DFT results

the gas-phase reaction Se(OtBu)2 + NH3 → Se(NH2)(OtBu) + tBuOH
functional: transition-state theory on ωB97M(2)//ωB97M-V
remark: not checked against measurements; the barrier from the reactants' complex may be much higher
log10 of the pseudo-first-order rate constant in s⁻¹ at 100 Pa of co-reactant and 200 °C: -15.3
log10 of the pseudo-first-order rate constant in s⁻¹ at 100 Pa of co-reactant and 300 °C: -12.3
log10 of the pseudo-first-order rate constant in s⁻¹ at 100 Pa of co-reactant and 400 °C: -10.1

gas-phase reaction SiBr4 + H2S → SiBr3(SH) + HBr
functional: transition-state theory on PBE0-D3(BJ)
remark: not checked against measurements; the barrier from the reactants' complex may be much higher
log10 of the pseudo-first-order rate constant in s⁻¹ at 100 Pa of co-reactant and 200 °C: -10.9
log10 of the pseudo-first-order rate constant in s⁻¹ at 100 Pa of co-reactant and 300 °C: -8.4
log10 of the pseudo-first-order rate constant in s⁻¹ at 100 Pa of co-reactant and 400 °C: -6.7

gas-phase reaction W(NtBu)2(NMe2)2 + H2 → W(NtBu)2H(NMe2) + HNMe2
functional: transition-state theory on ωB97M(2)//PBE0-D3(BJ)
remark: not checked against measurements
log10 of the pseudo-first-order rate constant in s⁻¹ at 100 Pa of co-reactant and 200 °C: -11.0
log10 of the pseudo-first-order rate constant in s⁻¹ at 100 Pa of co-reactant and 300 °C: -8.4
log10 of the pseudo-first-order rate constant in s⁻¹ at 100 Pa of co-reactant and 400 °C: -6.6

the gas-phase reaction Hf(OMe)4 + HF → HfF(OMe)3 + MeOH
functional: transition-state theory on ωB97M-V//PBE0-D3(BJ)
remark: not checked against measurements; the reactants first form a complex; the barrier from the reactants' complex may be much higher; at the collision or kT/h limit
log10 of the pseudo-first-order rate constant in s⁻¹ at 100 Pa of co-reactant and 300 °C: 6.9

gas-phase reaction GaEt3 + H2S → GaEt2(SH) + C2H6
functional: transition-state theory on r2SCAN-D4//PBE0-D3(BJ)
remark: not checked against measurements; the barrier from the reactants' complex may be much higher
log10 of the pseudo-first-order rate constant in s⁻¹ at 100 Pa of co-reactant and 200 °C: 0.2
log10 of the pseudo-first-order rate constant in s⁻¹ at 100 Pa of co-reactant and 300 °C: 0.6
log10 of the pseudo-first-order rate constant in s⁻¹ at 100 Pa of co-reactant and 400 °C: 0.9

gas-phase reaction Ru(hfac)3 + H2O → Ru(OH)(hfac)2 + Hhfac, hfac: hexafluoroacetylacetonato
functional: transition-state theory on PBE0-D3(BJ)
remark: not checked against measurements; the saddle lies below the separated products; a lower saddle may have been missed; the barrier from the reactants' complex may be much higher
log10 of the pseudo-first-order rate constant in s⁻¹ at 100 Pa of co-reactant and 200 °C: -9.4
log10 of the pseudo-first-order rate constant in s⁻¹ at 100 Pa of co-reactant and 300 °C: -7.3
log10 of the pseudo-first-order rate constant in s⁻¹ at 100 Pa of co-reactant and 400 °C: -5.8

gas-phase reaction Rh(allyl)(chd) + H2 → RhH(chd) + propene, chd: 1,3-cyclohexadiene
functional: transition-state theory on r2SCAN-D4//PBE0-D3(BJ)
remark: not checked against measurements; a lower saddle may have been missed; oxidative addition wasn't searched
log10 of the pseudo-first-order rate constant in s⁻¹ at 100 Pa of co-reactant and 200 °C: -12.1
log10 of the pseudo-first-order rate constant in s⁻¹ at 100 Pa of co-reactant and 300 °C: -9.3
log10 of the pseudo-first-order rate constant in s⁻¹ at 100 Pa of co-reactant and 400 °C: -7.3

gas-phase reaction Fe(iPr-amd)3 + H2O → Fe(OH)(iPr-amd)2 + HiPr-amd, iPr-amd: N,N'-diisopropylacetamidinato
functional: transition-state theory on PBE0-D3(BJ)
remark: not checked against measurements; a ground state's spin is unsure; the barrier from the reactants' complex may be much higher
log10 of the pseudo-first-order rate constant in s⁻¹ at 100 Pa of co-reactant and 200 °C: -0.9
log10 of the pseudo-first-order rate constant in s⁻¹ at 100 Pa of co-reactant and 300 °C: -0.5
log10 of the pseudo-first-order rate constant in s⁻¹ at 100 Pa of co-reactant and 400 °C: -0.3

the gas-phase reaction ZrBr4 + H2S → ZrBr3(SH) + HBr
functional: transition-state theory on r2SCAN-D4//PBE0-D3(BJ)
remark: not checked against measurements; the saddle lies below the separated products; the barrier from the reactants' complex may be much higher
log10 of the pseudo-first-order rate constant in s⁻¹ at 100 Pa of co-reactant and 200 °C: -2.9
log10 of the pseudo-first-order rate constant in s⁻¹ at 100 Pa of co-reactant and 300 °C: -1.8
log10 of the pseudo-first-order rate constant in s⁻¹ at 100 Pa of co-reactant and 400 °C: -1.0

gas-phase reaction TiI4 + H2 → TiHI3 + HI
functional: transition-state theory on ωB97M(2)//PBE0-D3(BJ)
remark: not checked against measurements; the saddle lies below the separated products
log10 of the pseudo-first-order rate constant in s⁻¹ at 100 Pa of co-reactant and 200 °C: -15.6
log10 of the pseudo-first-order rate constant in s⁻¹ at 100 Pa of co-reactant and 300 °C: -12.0
log10 of the pseudo-first-order rate constant in s⁻¹ at 100 Pa of co-reactant and 400 °C: -9.5

gas-phase reaction V(OEt)4 + NH3 → V(NH2)(OEt)3 + EtOH
functional: transition-state theory on ωB97M-V//PBE0-D3(BJ)
remark: not checked against measurements; the barrier from the reactants' complex may be much higher
log10 of the pseudo-first-order rate constant in s⁻¹ at 100 Pa of co-reactant and 200 °C: -4.8
log10 of the pseudo-first-order rate constant in s⁻¹ at 100 Pa of co-reactant and 300 °C: -3.7
log10 of the pseudo-first-order rate constant in s⁻¹ at 100 Pa of co-reactant and 400 °C: -2.8

gas-phase reaction ZnEt2 + HF → ZnEtF + C2H6
functional: transition-state theory on PBE0-D3(BJ)
remark: not checked against measurements; the barrier from the reactants' complex may be much higher
log10 of the pseudo-first-order rate constant in s⁻¹ at 100 Pa of co-reactant and 200 °C: 0.2
log10 of the pseudo-first-order rate constant in s⁻¹ at 100 Pa of co-reactant and 300 °C: 0.7
log10 of the pseudo-first-order rate constant in s⁻¹ at 100 Pa of co-reactant and 400 °C: 1.0